[DFT (r2SCAN)] V2NiAu (space group P4/mmm): partial DOS of V 3d states at E_F per eV and V atom = 1.27, partial DOS of Ni 3d states at E_F per eV and Ni atom = 0.80, partial DOS of Au 5d states at E_F per eV and Au atom = 0.19
[DFT (r2SCAN)] SrAu6Ga2 (space group C2/m): partial DOS of Sr 4d states at E_F per eV and Sr atom = 0.26, partial DOS of Au 5d states at E_F per eV and Au atom = 0.077, partial DOS of Ga 4s states at E_F per eV and Ga atom = 0.12, partial DOS of Ga 4p states at E_F per eV and Ga atom = 0.38
[DFT (r2SCAN)] MnPd3Ga2 (space group P2/m): partial DOS of Mn 3d states at E_F per eV and Mn atom = 0.20, partial DOS of Pd 4d states at E_F per eV and Pd atom = 0.21, partial DOS of Ga 4s states at E_F per eV and Ga atom = 0.070, partial DOS of Ga 4p states at E_F per eV and Ga atom = 0.30
[r2SCAN+rVV10] In10RhS10 (space group Pbam): partial DOS of In 5s states at E_F per eV and In atom = 0.024, partial DOS of In 5p states at E_F per eV and In atom = 0.022, partial DOS of Rh 4d states at E_F per eV and Rh atom = 0.010, partial DOS of S 3p states at E_F per eV and S atom = 0.033
[DFT (r2SCAN)] NbNi4Rh (space group F-43m): partial DOS of Nb 4d states at E_F per eV and Nb atom = 0.58, partial DOS of Ni 3d states at E_F per eV and Ni atom = 0.52, partial DOS of Rh 4d states at E_F per eV and Rh atom = 0.71
[DFT (r2SCAN)] WPt2 (space group Immm): partial DOS of W 5d states at E_F per eV and W atom = 0.83, partial DOS of Pt 5d states at E_F per eV and Pt atom = 0.32
[r2SCAN+rVV10] AuSnGeAs (space group R3m): partial DOS of Au 5d states at E_F per eV and Au atom = 0.088, partial DOS of Sn 5s states at E_F per eV and Sn atom = 0.12, partial DOS of Sn 5p states at E_F per eV and Sn atom = 0.53, partial DOS of Ge 4s states at E_F per eV and Ge atom = 0.084, partial DOS of Ge 4p states at E_F per eV and Ge atom = 0.18, partial DOS of As 4s states at E_F per eV and As atom = 0.094
[DFT (r2SCAN)] MgPt4Al3 (space group Pmma): partial DOS of Pt 5d states at E_F per eV and Pt atom = 0.19, partial DOS of Al 3p states at E_F per eV and Al atom = 0.24